DFT results

Calculations on Sb_Sn-Zn_Sn in cassiterite (tin dioxide) (charge 0, spin 1/2, about Cs symmetry, nucleus: Sn with 6 O at 1.99 to 2.16 Å, 2.16 Å from the atom with the most spin) with DD-PBE0 on HSE06 geometries (remark: the isotropic part lacks core polarization) yield an isotropic ¹¹⁹Sn hyperfine coupling a of 116 MHz and an axial ¹¹⁹Sn hyperfine coupling b (A∥ = a + 2b) of 6.22 MHz.